First-principles data

## amorphous In-Ga-Zn oxide (In:Ga:Zn = 4:2:3), Ga atom (bonded to 4 O at 1.80 to 1.89 Å) (the higher in coupling of 2 such), defect-free, quenched sample 2
r2SCAN meta-GGA results
remark: such values missed their lab check; a learned potential made the glass
quadrupole coupling C_Q of ⁷¹Ga: 16.8 MHz
field-gradient asymmetry η: 0.83

## amorphous form of InGaZnO₄, Ga atom (bonded to 4 O; 3.83 Å from the defect) at interstitial H (charge -1; as a hydroxyl; nearest metals Zn at 2.5 Å, Zn at 2.6 Å, In at 2.6 Å, In at 2.8 Å and Ga at 2.9 Å)
r2SCAN meta-GGA results
remark: such values missed their lab check; a learned potential made the glass; metals trap two of the electrons, and in HSE06 such forms are almost never as stable as charge +1; includes a lasting rearrangement of the glass
quadrupole coupling C_Q of ⁷¹Ga: -16.7 MHz
field-gradient asymmetry η: 0.78

## a-In–Ga–Zn–O with cation ratio In:Ga:Zn = 3:1:1, Ga atom (bonded to 4 O at 1.83 to 1.89 Å) (the lower in coupling of 2 such), defect-free, quenched sample 1
HSE06 on r²SCAN geometries results
remark: such values missed their lab check; a learned potential made the glass
quadrupole coupling C_Q of ⁷¹Ga: 16.4 MHz

## amorphous In-Ga mixed oxide with a molar In-to-Ga ratio of 1:2, Ga atom (bonded to 5 O at 1.82 to 2.03 Å), defect-free, quenched sample 1
r2SCAN meta-GGA results
remark: such values missed their lab check; a learned potential made the glass
quadrupole coupling C_Q of ⁷¹Ga: -35.6 MHz
field-gradient asymmetry η: 0.61

## amorphous form of Ga₂O₃, Ga atom (bonded to 5 O; 2.66 Å from the defect) at interstitial H (charge -1; as a hydroxyl; nearest metals Ga at 2.2 Å, Ga at 2.7 Å, Ga at 3.0 Å, Ga at 3.2 Å and Ga at 3.3 Å)
LAK on r²SCAN geometries results
remark: such values missed their lab check; a learned potential made the glass; metals trap two of the electrons, and in HSE06 such forms are almost never as stable as charge +1; includes a lasting rearrangement of the glass
quadrupole coupling C_Q of ⁷¹Ga: 17.1 MHz

## amorphous In-Ga mixed oxide with a molar In-to-Ga ratio of 1:5, Ga atom (bonded to 5 O; 3.99 Å from the defect) at interstitial H (charge +1; as a hydroxyl; nearest metals Ga at 2.4 Å, Ga at 2.5 Å, In at 2.5 Å, Ga at 2.8 Å and Ga at 2.9 Å)
LAK on r²SCAN geometries results
remark: such values missed their lab check; a learned potential made the glass
quadrupole coupling C_Q of ⁷¹Ga: -15.9 MHz

## a-In–Ga–Zn–O with cation ratio In:Ga:Zn = 1:2:1, Ga atom (bonded to 6 O; 3.80 Å from the defect) at an O vacancy holding one H (charge +1; as H on metal; the missing O was bonded to 1 In, 2 Ga and 1 Zn; nearest metals Ga at 1.8 Å, In at 2.0 Å, Ga at 2.5 Å, Zn at 2.6 Å and Ga at 3.7 Å)
LAK on r²SCAN geometries results
remark: such values missed their lab check; a learned potential made the glass
quadrupole coupling C_Q of ⁷¹Ga: 17.1 MHz

## amorphous Ga-Zn oxide (Ga:Zn = 1:2), Ga atom (bonded to 4 O; 3.74 Å from the defect) at interstitial H (charge -1; as a hydroxyl; nearest metals Zn at 2.4 Å, Ga at 2.4 Å, Zn at 2.4 Å, Zn at 2.7 Å and Zn at 2.7 Å)
HSE06 on r²SCAN geometries results
remark: such values missed their lab check; a learned potential made the glass; metals trap two of the electrons, and in HSE06 such forms are almost never as stable as charge +1
quadrupole coupling C_Q of ⁷¹Ga: -9.7 MHz

## amorphous In-Ga-Zn oxide (In:Ga:Zn = 1:4:1), Ga atom (bonded to 4 O; to 5 O without the defect; 1.72 Å from the defect) at an O vacancy (charge 0; the missing O was bonded to 1 In and 2 Ga; nearest metals Ga at 1.6 Å, Ga at 1.7 Å, In at 2.0 Å, Ga at 3.0 Å and Ga at 3.3 Å)
r2SCAN meta-GGA results
remark: such values missed their lab check; a learned potential made the glass
quadrupole coupling C_Q of ⁷¹Ga: -7.7 MHz
field-gradient asymmetry η: 0.72

## a-In–Ga–Zn–O with cation ratio In:Ga:Zn = 1:3:6, Ga atom (bonded to 5 O; to 4 O without the defect; 2.49 Å from the defect) at interstitial H (charge -1; as a hydroxyl; nearest metals Zn at 2.5 Å, Ga at 2.5 Å, In at 2.6 Å, Zn at 2.6 Å and Zn at 2.9 Å)
r2SCAN meta-GGA results
remark: such values missed their lab check; a learned potential made the glass; metals trap two of the electrons, and in HSE06 such forms are almost never as stable as charge +1; includes a lasting rearrangement of the glass
quadrupole coupling C_Q of ⁷¹Ga: 6.1 MHz
field-gradient asymmetry η: 0.84

## a-In–Ga–Zn–O with cation ratio In:Ga:Zn = 2:1:2, Ga atom (bonded to 4 O; 3.71 Å from the defect) at interstitial H (charge -1; as a hydroxyl; nearest metals Zn at 2.3 Å, Ga at 2.5 Å, Ga at 2.5 Å, Zn at 2.6 Å and Zn at 2.8 Å)
LAK on r²SCAN geometries results
remark: such values missed their lab check; a learned potential made the glass; metals trap two of the electrons, and in HSE06 such forms are almost never as stable as charge +1
quadrupole coupling C_Q of ⁷¹Ga: -15.2 MHz

## a-In–Ga–Zn–O with cation ratio In:Ga:Zn = 3:1:2, Ga atom (bonded to 5 O at 1.86 to 2.05 Å), defect-free, quenched sample 5
r²SCAN with semicore states results
remark: such values missed their lab check; a learned potential made the glass
quadrupole coupling C_Q of ⁷¹Ga: -20.1 MHz

## a-In–Ga–Zn–O with cation ratio In:Ga:Zn = 1:3:2, Ga atom (bonded to 4 O at 1.79 to 1.91 Å), defect-free, quenched sample 5
r2SCAN meta-GGA results
remark: such values missed their lab check; a learned potential made the glass
quadrupole coupling C_Q of ⁷¹Ga: 22.3 MHz
field-gradient asymmetry η: 0.60

## amorphous Ga-Zn oxide (Ga:Zn = 1:1), Ga atom (bonded to 5 O; 2.82 Å from the defect) at an O vacancy holding one H (charge -1; as H on metal; the missing O was bonded to 3 Ga; nearest metals Ga at 1.8 Å, Ga at 1.9 Å, Ga at 2.3 Å, Zn at 3.1 Å and Zn at 3.2 Å)
LAK on r²SCAN geometries results
remark: such values missed their lab check; a learned potential made the glass; metals trap two of the electrons, and in HSE06 such forms are almost never as stable as charge +1
quadrupole coupling C_Q of ⁷¹Ga: -20.0 MHz

## a-In–Ga–Zn–O with cation ratio In:Ga:Zn = 5:1:6, Ga atom (bonded to 5 O; to 4 O without the defect; 2.53 Å from the defect) at interstitial H (charge -1; as a hydroxyl; nearest metals Zn at 2.4 Å, Ga at 2.5 Å, Zn at 2.6 Å, In at 2.8 Å and In at 3.0 Å)
LAK on r²SCAN geometries results
remark: such values missed their lab check; a learned potential made the glass; it may ionize in a larger cell; metals trap two of the electrons, and in HSE06 such forms are almost never as stable as charge +1
quadrupole coupling C_Q of ⁷¹Ga: 18.5 MHz

## a-In–Ga–Zn–O with cation ratio In:Ga:Zn = 2:1:1, Ga atom (bonded to 4 O; 3.80 Å from the defect) at an O vacancy holding two H (charge +2; as one H on metal and a hydroxyl; the missing O was bonded to 3 In and 1 Zn; nearest metals Zn at 1.8 Å, In at 2.1 Å, In at 2.4 Å, In at 2.4 Å and Ga at 3.8 Å)
HSE06 on r²SCAN geometries results
remark: such values missed their lab check; a learned potential made the glass
quadrupole coupling C_Q of ⁷¹Ga: 26.4 MHz